Computed values

| compound | symmetry | case | theory | remark | result |
|---|---|---|---|---|---|
| FeBa<sub>3</sub>O<sub>4</sub> | R-3c | Ga at the Fe position (Ga<sub>Fe</sub>), sublattice concentration 1/4 | PBEsol+SOC | - | largest local magnetic moment (spin contribution) 3.211 μ_B; max. abs. orbital moment on a single atom 0.025 μ_B |
| (11-20) InZnRhSr surface | R3m | film 8.8 angstroms in thickness | HSE06 | doubtful: it includes the strain energy of another functional's geometry | surface energy γ 0.82 J/m2 |
| Sr2Zr3O8 | C2/m | Hf substituting for Zr (site 2 of 2), 1 in 6 | r2SCAN | doubtful | substitution energy -0.19 eV |
| RuCo2Al3 | P4/mmm | Mn substituting for Ru, 1 in 4 | r2SCAN | doubtful | cell parameter a 2.900 Å; c lattice constant 8.626 Å; mean distance between the dopant and its 8 nearest neighbours 2.601 Å; relative change in volume per atom 0.730 % |
| Ca<sub>2</sub>NCl | P6<sub>3</sub>/mmc | neutral N vacancy (V<sub>N</sub>), 32 atoms per supercell | DD-RSH-CAM | - | calculated largest energy gap near the Fermi level 2.176 eV; calculated E<sub>LUMO</sub> − E<sub>HOMO</sub> 0.000 eV |
| ordered Ta<sub>0.5</sub>Nb<sub>0.5</sub>C | I4<sub>1</sub>/amd | - | r2SCAN+SOC | - | ΔE<sub>f</sub> -0.72 eV atom⁻¹ |
| CuAu-I-type PdMn | - | Mg at the Mn position (Mg<sub>Mn</sub>), sublattice concentration 1/16 | r2SCAN | - | cell parameter a 2.912 Å; c lattice constant 3.523 Å; mean distance between the dopant and its 12 nearest neighbours 2.791 Å; relative change in volume per atom 0.356 % |
| Y<sub>6</sub>CaSe<sub>8</sub> | Fm-3m | neutral Se vacancy (V<sub>Se</sub>) (6-fold site), vs. pure elements, 60 atoms/cell | PBEsol | doubtful | E<sub>f</sub> 3.77 eV |
| Li<sub>2</sub>NaSb | Fm-3m | - | HISS+SOC | - | calculated bandgap 1.27 eV |
| W3VS5Se3 | P3m1 | - | r2SCAN+D3(BJ) | - | density of states within about 0.4 eV of the Fermi energy 0.110 states/eV per atom; spin polarization P close to the Fermi level -38.91 %; largest local magnetic moment (spin contribution) 0.963 μ_B |
| MgCr2O4 | Cmcm | F substituting for O (next to 3 Cr and 2 Mg), 1 in 24 | r2SCAN | not the ground state; doubtful: the moment doesn't fit the electron count, so bands are partly filled on this k-mesh | total spin moment m<sub>s</sub> of the cell 35.12 μ_B; largest local magnetic moment (spin contribution) 2.522 μ_B |
| Au<sub>5</sub>Sr<sub>4</sub>Ge<sub>3</sub> | Cm | neutral interstitial He (He<sub>i</sub>), vs. pure elements, 36 atoms/cell | MACE-MPA-0 (machine-learned potential) | - | E<sub>f</sub> 0.36 eV |
| Tl2PtCl6 | Fm-3m | (111) surface, 5.6 Å film | PBEsol | - | ionisation energy 6.61 eV |
| WOCl<sub>4</sub> | I4 | Ta at the W position (Ta<sub>W</sub>), sublattice concentration 1/5 | rev-vdW-DF2 | - | substitution energy -0.87 eV |
| SrHI | - | S substituting for I in a sheet, 1 in 8 | HSE06 | - | substitution energy 1.95 eV |
| TaSn3S6Se2 | Pm | sheet, 1 layer | rVV10 | - | ΔE<sub>f</sub> -0.49 eV atom⁻¹ |
| (100) ordered CdS<sub>0.6</sub>Se<sub>0.4</sub> surface | Imm2 | film 8.4 angstroms in thickness | HSE06 | - | ionisation energy 6.46 eV |
| TiFe<sub>3</sub>Bi<sub>3</sub>PbO<sub>12</sub> | P1 | - | N12-SX | not the ground state | calculated largest energy gap near the Fermi level 2.341 eV; calculated E<sub>LUMO</sub> − E<sub>HOMO</sub> 2.341 eV; largest local magnetic moment (spin contribution) 4.050 μ_B |
| InCo<sub>4</sub>O<sub>8</sub> | F-43m | Ir at the Co position (Ir<sub>Co</sub>), sublattice concentration 1/8 | PBEsol | - | density of states within about 0.4 eV of the Fermi energy 0.837 states/eV per atom; spin polarization P close to the Fermi level -25.65 %; total spin moment m<sub>s</sub> of the cell 1.876 μ_B; largest local magnetic moment (spin contribution) 0.213 μ_B |
| rhombohedral CuScO<sub>2</sub> | - | Se at the Cu position (Se<sub>Cu</sub>), sublattice concentration 1/7 | r2SCAN | - | cell parameter a 3.203 Å; c lattice constant 17.31 Å; mean distance between the dopant and its 2 nearest neighbours 2.035 Å; relative change in volume per atom 0.802 % |
| V<sub>5</sub>P<sub>3</sub> | P6<sub>3</sub>/mcm | Te at the P position (Te<sub>P</sub>), sublattice concentration 1/12 | r2SCAN+D3(BJ)-ATM+SOC | - | density of states within about 0.4 eV of the Fermi energy 0.852 states/eV per atom |
| HfAuN | - | (010) film, about 10 Å thick (on the ordered crystal's own axes) | TM | - | density of states within about 0.2 eV of the Fermi energy 0.316 states/eV per atom |
| Pd<sub>2</sub>PtMn | P4/mmm | neutral Pt on the Mn site (Pt<sub>Mn</sub>), 32 atoms per supercell | r2SCAN | - | density of states within about 0.4 eV of the Fermi energy 0.790 states/eV per atom; spin polarization P close to the Fermi level -6.94 %; total spin moment m<sub>s</sub> of the cell 34.77 μ_B; largest local magnetic moment (spin contribution) 4.106 μ_B |
| Ag<sub>5</sub>Pd<sub>6</sub>Mg | C2/m | neutral Ag vacancy (V<sub>Ag</sub>) (site 1 of 3), 36 atoms per supercell | r2SCAN | - | density of states within about 0.4 eV of the Fermi energy 0.433 states/eV per atom |
| Pd<sub>4</sub>Ti | I4/m | - | PET-MAD-S 1.6 (machine-learned potential) | - | V/N 15.0 A^3/atom |
| HfNb2Cr2N5 | R3m | Co substituting for Cr (site 1 of 2), 1 in 8 | PBEsol+DMFT | - | maximum dynamically screened moment of a d shell in the paramagnetic state 2.657 μ_B; instantaneous d-shell moment (maximum over sites) 2.921 μ_B |
| Sn<sub>6</sub>MgBa<sub>2</sub> | P-3m1 | - | MACE-MPA-0 (machine-learned potential) | - | single-crystal elastic constant C44 14.99 GPa; ν<sub>H</sub> 0.304; speed of sound (longitudinal, polycrystalline) 3.091 km s⁻¹; transverse wave speed c<sub>T</sub> in a polycrystalline solid 1.641 km s⁻¹; Debye characteristic temperature from elastic data 174.4 K |
| WNb | P4/nmm | neutral Nb vacancy (V<sub>Nb</sub>), 32 atoms per supercell | r2SCAN | - | density of states within about 0.4 eV of the Fermi energy 0.706 states/eV per atom |
| Cd<sub>6</sub>SSe<sub>5</sub> | P31m | neutral interstitial O (O<sub>i</sub>), vs. pure elements, 36 atoms/cell | r2SCAN+D4 | doubtful: it includes the strain energy of another functional's geometry | E<sub>f</sub> 0.04 eV |
| CuAl7 | Fm-3m | - | r2SCAN+D3(BJ)-ATM | - | density of states within about 0.4 eV of the Fermi energy 0.340 states/eV per atom |
| Ni<sub>2</sub>Zr<sub>2</sub>Sb | - | (100)-oriented film, thickness t ≈ 10 Å (ordered-cell indices), Cu substitution at the outermost Ni sites | HSE06 | - | density of states within about 0.2 eV of the Fermi energy 0.418 states/eV per atom |
| ordered TaTi<sub>3</sub>Si<sub>2.5</sub>Ge<sub>1.5</sub> | Pm | Nb at the Ta position (Nb<sub>Ta</sub>) (next to 3 Ge, 5 Si, 2 Ta and 2 Ti), sublattice concentration 1/4 | r2SCAN | - | substitution energy -0.25 eV |